{"formula": "breaking of the Si-N bond by OH⁻(aq) in SiN_x modeled as the cluster Si(NH2)(OH)2-NHSiH3", "case": "with 3 extra explicit water molecules and 1 M etchant, via an associative route", "xc": "B3LYP-D4/C-PCM", "remark": "this method missed its lab check; probably overstates the barrier, as another protonated group would leave first; ωB97M-V's Si-N barriers are far below those from measured etch rates", "increase in Gibbs energy at 25 °C across the pair of points setting the barrier in ωB97M-V [kJ/mol]": 43.1}
{"formula": "aqueous cleavage of the Si-Cl bond of Si(SiH3)3-Cl (a cluster model of silicon after a halogen's etch) by HO2⁻ (keeping its O-O bond)", "case": "with 3 extra explicit water molecules and 1 M etchant, via an associative route", "xc": "B3LYP-D4/C-PCM", "remark": "this method missed its lab check; rough, as its top isn't a saddle", "increase in Gibbs energy at 25 °C across the pair of points setting the barrier in ωB97M-V [kJ/mol]": 43.9}
{"formula": "aqueous Al-O scission with H3PO4 as the etching species (Al(OH)F(H2O)-OAl(OH)2(H2O) cluster for Al2O3)", "case": "3 extra explicit H2O, [etchant] = 1 M, incoming ligand coordinates to the metal first", "xc": "B3LYP-D4/C-PCM", "remark": "this method missed its lab check; the metal has fewer neighbors than in many solids, so may react far more easily than its film; the metal may hold too few waters; ωB97M-V's barriers on metals are below measured ones; forms with a further bridge, which can be much lower, were left out", "increase in Gibbs energy at 25 °C across the pair of points setting the barrier in ωB97M-V [kJ/mol]": 45.2}
{"formula": "aqueous cleavage of the Ge-O bond of Ge(GeH3)3-OH (a cluster model of germanium) by F⁻", "case": "with 3 extra explicit water molecules and 1 M etchant, via an associative route", "xc": "B3LYP-D4/C-PCM", "remark": "this method missed its lab check", "increase in Gibbs energy at 25 °C across the pair of points setting the barrier in ωB97M-V [kJ/mol]": 76.5}